Calculated properties

Crystal & Symmetry & Case & Method & Remark & Result & experimental value \\
\hline
B11 TiCu & - & substitutional tin on the copper site (SnCu), 1 in 16 & DFT (PBEsol) & - & lattice constant a 3.100 Å; lattice constant c 5.892 Å; mean distance from the doped site to its 9 nearest neighbours 2.702 Å; change in volume per atom 2.431 % & - \\
hafnium palladium bismuth antimonide Hf3Pd4Bi2Sb2 & Fmm2, no. 42 & - & r2SCAN meta-GGA & - & lattice constant a 9.002 Å; lattice constant b 9.002 Å; lattice constant c 12.68 Å & - \\
Si8C7Ge & Amm2, no. 38 & substitutional boron on the carbon site (BC) (site 1 of 4), 1 in 14 & r2SCAN meta-GGA & - & lattice constant a 6.395 Å; lattice constant b 6.382 Å; lattice constant c 9.067 Å; mean distance from the doped site to its 4 nearest neighbours 1.964 Å; change in volume per atom 1.116 % & - \\
strontium magnesium iridium antimonide Sr2MgIr3Sb4 & C222, no. 21 & substitutional iron on the iridium site (FeIr) (4-fold site), 1 in 9 & r2SCAN meta-GGA & - & lattice constant a 6.517 Å; lattice constant b 6.513 Å; lattice constant c 11.02 Å; mean distance from the doped site to its 4 nearest neighbours 2.843 Å; change in volume per atom 1.105 % & - \\
plutonium oxyfluoride & P4/nmm, no. 129 & - & DFT (PBEsol) & - & lattice constant a 3.911 Å; lattice constant c 5.638 Å; density 10.74 g/cm³; mean distance to the nearest neighbour 2.376 Å; shortest distance between two atoms 2.293 Å & a = 4.05, c = 5.72 Å (PbFCl type); PuOF (tetragonal): density = 9.76 g/cm³ (293 K) \\
Pd2TeSe3 & Pc, no. 7 & - & DFT (PBEsol) & - & lattice constant a 6.255 Å; lattice constant b 6.239 Å; lattice constant c 6.277 Å & - \\
β1-trinickel silicide & - & substitutional copper on the nickel site (CuNi), 1 in 24 & r2SCAN meta-GGA & - & lattice constant a 3.469 Å; mean distance from the doped site to its 12 nearest neighbours 2.466 Å; change in volume per atom 0.373 % & - \\
BiAsSe3 & R3m, no. 160 & substitutional nickel on the arsenic site (NiAs), 1 in 7 & r2SCAN+rVV10 & doubtful: the cells may differ in a second way, such as a distortion that only some of them made, so their differences needn't come from the stated change & lattice constant a 3.962 Å; lattice constant c 28.78 Å; mean distance from the doped site to its 6 nearest neighbours 2.589 Å; change in volume per atom 0.550 % & - \\
silicon carbide & Amm2, no. 38 & - & HSE06 hybrid DFT & - & lattice constant a 3.081 Å; lattice constant b 6.282 Å; lattice constant c 8.948 Å & - \\
Sr2IrCuO6 & I4/m & - & r2SCAN meta-GGA & not the ground state & lattice constant a 5.390 Å; lattice constant c 8.414 Å & - \\
intermetallic Au8Sn & I4/mmm, no. 139 & substitutional aluminum on the tin site (AlSn), 1 in 8 & r2SCAN meta-GGA & - & lattice constant a 8.949 Å; lattice constant c 4.051 Å; mean distance from the doped site to its 12 nearest neighbours 2.870 Å; change in volume per atom -0.504 % & - \\
beryllium oxide & P4_2/mnm, no. 136 & substitutional platinum on the beryllium site (PtBe), 3.12% Pt & DFT (PBEsol) & - & lattice constant a 4.670 Å; lattice constant c 2.703 Å; mean distance from the doped site to its 4 nearest neighbours 2.060 Å; change in volume per atom 3.283 % & - \\
c-zirconium(IV) nitride & I-43d, no. 220 & substitutional tin on the zirconium site (SnZr), 1 in 12 & r2SCAN meta-GGA & - & lattice constant a 6.800 Å; mean distance from the doped site to its 8 nearest neighbours 2.382 Å; change in volume per atom 1.008 % & - \\
Ti2SbS & R3m, no. 160 & substitutional germanium on the antimony site (GeSb), 1 in 16 & r2SCAN meta-GGA & - & lattice constant a 3.558 Å; lattice constant c 19.32 Å; mean distance from the doped site to its 6 nearest neighbours 2.751 Å; change in volume per atom -0.593 % & - \\
In4Ga4Se7Te & Pm, no. 6 & substitutional mercury on the indium site (HgIn) (site 1 of 4), 1 in 8 & r2SCAN+D3(BJ) & - & lattice constant a 6.838 Å; lattice constant b 3.943 Å; lattice constant c 16.38 Å; mean distance from the doped site to its 4 nearest neighbours 2.662 Å; change in volume per atom -0.840 % & - \\
tantalum niobium iron boride TaNbFe2B2 & Amm2, no. 38 & substitutional carbon on the boron site (CB) (site 1 of 2), 1 in 10 & r2SCAN meta-GGA & - & lattice constant a 3.057 Å; lattice constant b 3.221 Å; lattice constant c 13.92 Å; mean distance from the doped site to its 2 nearest neighbours 1.751 Å; change in volume per atom -0.610 % & - \\
intermetallic AgCu3Zn4 & P4/mmm, no. 123 & - & r2SCAN meta-GGA & - & lattice constant a 3.883 Å; lattice constant c 7.031 Å & - \\
Nb5WC2N4 & Imm2 & - & r2SCAN meta-GGA & - & lattice constant a 2.964 Å; lattice constant b 17.18 Å; lattice constant c 5.129 Å & - \\
intermetallic Ta4FeRh & P4/mcc, no. 124 & - & r2SCAN meta-GGA & - & lattice constant a 6.142 Å; lattice constant c 5.160 Å; density 15.05 g/cm³; mean distance to the nearest neighbour 2.572 Å; shortest distance between two atoms 2.571 Å & - \\
hafnium niobium vanadium nitride HfNb3V2N6 & P3m1, no. 156 & substitutional lead on the hafnium site (Pb_Hf), 1 in 4 & r2SCAN meta-GGA & - & lattice constant a 2.943 Å; lattice constant c 16.43 Å; mean distance from the doped site to its 6 nearest neighbours 2.399 Å; change in volume per atom 1.420 % & - \\
CaRh3Sn2 & P6mm & - & r2SCAN meta-GGA & - & lattice constant a 5.782 Å; lattice constant c 4.126 Å & - \\
intermetallic Ta8Pd & - & thin (100)-oriented layer, about 10 Å thick & DFT (PBEsol) & - & lattice constant a 3.353 Å; lattice constant b 9.633 Å; mean distance to the nearest neighbour 2.752 Å; height between the outermost atoms 7.782 Å & - \\
Zr6AlTe2 & P31m & P substituting for Te, 1 in 6 & r2SCAN meta-GGA & - & lattice constant a 7.542 Å; lattice constant c 3.967 Å; mean distance from the doped site to its 9 nearest neighbours 2.866 Å; change in volume per atom -1.865 % & - \\
strontium scandium titanium oxide SrSc2TiO6 & Pmn2_1, no. 31 & - & HSE06 hybrid DFT & - & lattice constant a 7.842 Å; lattice constant b 5.639 Å; lattice constant c 5.358 Å & - \\
Ti3ZnC2 MAX phase & - & substitutional hafnium on the titanium site (HfTi) (3-fold site), 1 in 24 & r2SCAN meta-GGA & - & lattice constant a 3.074 Å; lattice constant c 18.56 Å; mean distance from the doped site to its 3 nearest neighbours 2.191 Å; change in volume per atom 0.790 % & - \\
intermetallic AuCu3In & C2/c, no. 15 & substitutional silver on the indium site (AgIn), 1 in 6 & r2SCAN meta-GGA & - & lattice constant a 6.917 Å; lattice constant b 12.73 Å; lattice constant c 4.117 Å; mean distance from the doped site to its 13 nearest neighbours 2.785 Å; change in volume per atom -0.728 % & - \\
Y6C3Se2 & C2/m, no. 12 & - & r2SCAN meta-GGA & - & lattice constant a 6.442 Å; lattice constant b 11.16 Å; lattice constant c 6.899 Å & - \\
cesium silver niobium sulfide Cs2AgNbS4 & P-1, no. 2 & substitutional gold on the silver site (AuAg), 1 in 4 & HSE06 hybrid DFT & - & lattice constant a 14.48 Å; lattice constant b 5.964 Å; lattice constant c 14.48 Å; mean distance from the doped site to its 4 nearest neighbours 2.526 Å; change in volume per atom -0.503 % & - \\
InGaAsSb & Pmm2, no. 25 & - & r2SCAN meta-GGA & - & lattice constant a 4.309 Å; lattice constant b 4.335 Å; lattice constant c 18.45 Å & - \\
YScCu & I4mm & - & r2SCAN meta-GGA & - & lattice constant a 3.351 Å; lattice constant c 12.02 Å; density 4.856 g/cm³; mean distance to the nearest neighbour 2.843 Å; shortest distance between two atoms 2.750 Å & - \\
Ta2CN & P-6m2, no. 187 & substitutional phosphorus on the carbon site (PC), 1 in 8 & r2SCAN meta-GGA & - & lattice constant a 3.013 Å; lattice constant c 11.61 Å; mean distance from the doped site to its 6 nearest neighbours 2.376 Å; change in volume per atom 2.602 % & - \\
thortveitite-type indium disilicate & - & substitutional iron on the silicon site (FeSi), 1 in 8 & HSE06 hybrid DFT & - & lattice constant a 6.520 Å; lattice constant b 8.733 Å; lattice constant c 4.788 Å; mean distance from the doped site to its 4 nearest neighbours 1.793 Å; change in volume per atom 1.101 % & - \\